Formula, Symmetry, Case, Theory, Remark, Formation energy [eV atom⁻¹]
tetragonal KGaSe2, "I4/mcm, #140", -, DFT-r2SCAN, -, -1.11
tetragonal Sc4AuIn3, "P4/mmm, #123", -, DFT-HSE06, -, -0.58
V2AgGa, P4/mmm, -, MS-PBEl, -, -0.02
monoclinic aluminium niobate, "C2/m, #12", -, DFT-r2SCAN, -, -3.09
NaLu2NbO6, R3, -, DFT-r2SCAN, -, -3.27
thortveitite-type indium digermanate, -, -, DFT-PBEsol, -, -1.68
tetragonal ZrAl2Si, "I4/mmm, #139", -, DFT (LDA), -, -0.52
KHg2GaSe4, I-4, -, DFT-PBEsol, -, -0.45
orthorhombic Sc3In2AlN6, "Amm2, #38", -, DFT-HSE06, -, -1.07
monoclinic Cs2KNa3F6, "C2, #5", -, DFT-PBEsol, -, -2.65
hexagonal Ti3GeN2, "P63/mmc, #194", -, MS-PBEl, doubtful: it includes the strain energy of another functional's geometry, -1.35
Ta2NbN3, Ima2, -, revTPSS, doubtful: it includes the strain energy of another functional's geometry, -1.15
monoclinic V4C2AsP3, "Pm, #6", -, BEEF-vdW, -, -0.39
hexagonal W2RuN, "P-6m2, #187", -, DFT-HSE06, -, -0.04
orthorhombic Al5PAsSb3, "Imm2, #44", -, r2SCAN+D3(BJ), -, -0.36
tetragonal LiIn2AsTe2, "I-4m2, #119", -, PBEsol+D3, -, -0.45
orthorhombic Cs2Na2HfTe4, "C222, #21", -, DFT-PBEsol, -, -0.94
tetragonal NiAuSn, "I4/mmm, #139", -, DFT (LDA), -, -0.16
TiP-type zirconium monoarsenide, "P63/mmc, #194", starting from the P63/mmc structure, DFT-r2SCAN, -, -1.35
trigonal BaCoIrO6, "P312, #149", -, DFT-PBEsol, -, -1.40
orthorhombic Sc2TiRu3Si3, "Amm2, #38", -, AM05, -, -0.94
rhombohedral Ca4ZnSe5, "R-3m, #166", -, MACE-MPA-0 (machine-learned potential), -, -1.68
orthorhombic AgPdSn, "Amm2, #38", -, DFT-HSE06, doubtful: it includes the strain energy of another functional's geometry, -0.31
triclinic Pt10SiGe, "P-1, #2", -, DFT-r2SCAN, -, -0.21